Calculated properties

When an Ar(i) center in RhSi (rhodium silicide) (space group Pnma, No. 62) (Ar replaces Si and the displaced Si goes off-lattice (lowest-energy site), 4 Rh/3 Si neighbours, vs. Ar gas) is calculated with DFT-r2SCAN (remark: not checked against measurements; the small cell strains the interstitial, raising its energy), the solution energy without ZPE correction is 9.20 eV and the E_sol (with ZPE) is 9.25 eV.
We ran harmonic transition-state theory on r²SCAN+rVV10//rev-vdW-DF2 on the reaction CH3CH2I* → CH3CHI* + H* on Ru(0001) precovered with 5.9 Cl per nm² (1.02 nm² cell) (remark: the same calculation in rev-vdW-DF2 missed its lab check on clean surfaces' barriers; the barrier may be too high, as the path starts above the reactants' lowest state; any barrier to entering the layer is left out) and found that its log₁₀ of the reaction probability per gas-surface collision at 300 °C, without blocking by the layer is -0.5.
When O interstitial in 10:1:1 (In:Ga:Zn) amorphous In-Ga-Zn oxide (where at net charge 0 the defect is a peroxide dumbbell, its two O ends bound to In at 2.17/2.21 Å and 2.16/2.24 Å respectively) is calculated with DFT-HSE06 (remark: a learned potential made the glass; not checked against measurements, and a related check on crystals missed; a single hole may be bound too weakly; one site in one model; includes a lasting rearrangement of the glass), the defect correlation energy U_eff is -1.15 eV.
We ran optB88-vdW on rev-vdW-DF2 geometries on an ordered monolayer of the alkyne C8H6 (Si-H* + R-C≡CH → Si-CH=CHR*, R = phenyl) on Si(110), with one H on each top Si atom (4.79 molecules per nm², 2 per cell) (remark: not checked against measurements) and found that its reaction energy per molecule relative to the uncoated surface and gas-phase molecules (negative = favorable) is -2.57 eV.
We ran HSE06 on r²SCAN geometries on an O atom (bonded to 3 In and 1 Zn; to 3 In without the defect; 2.70 Å from the defect) at interstitial H (charge -1; as H on metal; nearest metals In at 2.0 Å, In at 2.1 Å, In at 2.8 Å, In at 3.0 Å and Zn at 3.0 Å) in amorphous In-Zn oxide (In:Zn = 2:1) (remark: such values missed their lab check; a learned potential made the glass; usually not the lowest form at this charge; includes a lasting rearrangement of the glass) and found that its NQCC C_Q for ¹⁷O is 2.07 MHz.
When gaseous Ru(CO)3(tBu-dad) (name: tricarbonyl(1,4-di-tert-butyl-1,4-diazabutadiene)ruthenium) is calculated with G0W0@ωB97X-D3(BJ)//ωB97X-D3(BJ) (remark: not checked against measurements), the binding energy of occupied level 13, counted from the highest, with levels of like energy grouped is 13.9 eV, the binding energy of occupied level 14, counted from the highest, with levels of like energy grouped is 14.6 eV, the binding energy of occupied level 15, counted from the highest, with levels of like energy grouped is 14.7 eV, the binding energy of occupied level 16, counted from the highest, with levels of like energy grouped is 15.0 eV, the binding energy of occupied level 17, counted from the highest, with levels of like energy grouped is 15.0 eV and the binding energy of occupied level 18, counted from the highest, with levels of like energy grouped is 15.3 eV.
We ran DFT-r2SCAN on an In atom (bonded to 5 O; 2.55 Å from the defect) at an O vacancy (charge +2; the missing O was bonded to 2 In, 1 Ga and 1 Zn; nearest metals In at 2.4 Å, In at 2.5 Å, Ga at 2.6 Å, Zn at 2.9 Å and Zn at 3.0 Å) in amorphous In-Ga-Zn-O (In:Ga:Zn = 3:2:1) (remark: such values missed their lab check, which had only other elements; a learned potential made the glass) and found that its C_Q(¹¹⁵In) is -275 MHz and its electric field gradient asymmetry parameter is 0.83.
When C2H5 adsorbed on Si-terminated NiSi2(111) precovered with 15.6 Si per nm² (1.15 nm² cell) is calculated with rev-vdW-DF2 (remark: the surface itself rearranges; the layer rearranges into a lower form than its reference), the d(C_ads–Si_surf), shortest is 1.90 Å, the adsorbate C–H bond length is 1.10 Å and the carbon–carbon bond length in the adsorbate is 1.53 Å.